DFT results

[r2SCAN] diamond cubic silicon in Fd-3m, O_i-N_Si pair, most stable geometry for each charge state: lowest eigenvalue of the elastic dipole tensor in charge state +1, with the Fermi level at the VBM (positive for lattice expansion) = -14.0 eV, second-largest principal value of the elastic dipole tensor Pij at q = +1 with the Fermi level at the valence band edge (positive sign for expansion) = -12.5 eV, highest principal component of the elastic dipole tensor, P_max (charge state +1, Fermi level at the valence band maximum, positive for expansion of the host) = -0.4 eV
[DD-r2SCAN] ordered Hf0.5Zr0.5O2 in Pc, S_O center, ordered alloy, ground-state structure in each charge state (remark: not checked against measurements): lowest principal elastic dipole moment at charge 0 (positive sign: defect expands the lattice) = 1.9 eV, median of the three elastic dipole tensor eigenvalues for the defect with charge 0 (positive when the crystal tends to expand) = 14.6 eV, largest principal value of the elastic dipole tensor in charge state 0 (positive for lattice expansion) = 23.2 eV
[HSE06] 4H-silicon carbide, Va_C-B_Si pair, most stable geometry for each charge state (remark: not checked against measurements): lowest eigenvalue of the elastic dipole tensor in charge state +1, with the Fermi level at the VBM (positive for lattice expansion) = -14.3 eV, second-largest principal value of the elastic dipole tensor Pij at q = +1 with the Fermi level at the valence band edge (positive sign for expansion) = -14.3 eV, highest principal component of the elastic dipole tensor, P_max (charge state +1, Fermi level at the valence band maximum, positive for expansion of the host) = -0.6 eV
[PBEsol] CaF2-type cobalt disilicide, O_i center, lowest-energy state along the hop path (remark: not checked against measurements): minimum principal component of the elastic dipole tensor (positive = expansive) = 8.0 eV, intermediate principal elastic dipole component (sign convention: positive = expansive) = 11.8 eV, P1 (elastic dipole principal values ordered P1 ≥ P2 ≥ P3, positive for dilatation of the crystal) = 17.0 eV
[DD-r2SCAN] IGZO (InGaZnO4) in P2/m, N_O-N_O pair, cations ordered, energetically most favourable configuration at each charge (remark: the spin is unsure; the supercell may bias an open shell's anisotropy; not checked against measurements): lowest eigenvalue of the elastic dipole tensor in charge state +2, with the Fermi level at the VBM (positive for lattice expansion) = 6.1 eV, second-largest principal value of the elastic dipole tensor Pij at q = +2 with the Fermi level at the valence band edge (positive sign for expansion) = 12.2 eV, highest principal component of the elastic dipole tensor, P_max (charge state +2, Fermi level at the valence band maximum, positive for expansion of the host) = 21.2 eV
[r2SCAN] hexagonal La2O3 in P-3m1, Si on La's site, in its lowest form at each charge (remark: not checked against measurements): lowest eigenvalue of the elastic dipole tensor in charge state +1, with the Fermi level at the VBM (positive for lattice expansion) = -11.6 eV, second-largest principal value of the elastic dipole tensor Pij at q = +1 with the Fermi level at the valence band edge (positive sign for expansion) = -11.6 eV, highest principal component of the elastic dipole tensor, P_max (charge state +1, Fermi level at the valence band maximum, positive for expansion of the host) = 4.3 eV
[HSE06] alpha-quartz SiO2 in P3221, Ag on Si's site, in its lowest form at each charge (remark: the supercell may bias an open shell's anisotropy; not checked against measurements): lowest eigenvalue of the elastic dipole tensor in charge state -2, with the Fermi level at the VBM (positive for lattice expansion) = 0.6 eV, second-largest principal value of the elastic dipole tensor Pij at q = -2 with the Fermi level at the valence band edge (positive sign for expansion) = 1.9 eV, highest principal component of the elastic dipole tensor, P_max (charge state -2, Fermi level at the valence band maximum, positive for expansion of the host) = 10.6 eV
[HSE06] alpha-aluminum oxide, H_i-Va_O pair, most stable geometry for each charge state (remark: not checked against measurements): lowest eigenvalue of the elastic dipole tensor in charge state -3, with the Fermi level at the VBM (positive for lattice expansion) = 6.6 eV, second-largest principal value of the elastic dipole tensor Pij at q = -3 with the Fermi level at the valence band edge (positive sign for expansion) = 22.6 eV, highest principal component of the elastic dipole tensor, P_max (charge state -3, Fermi level at the valence band maximum, positive for expansion of the host) = 50.4 eV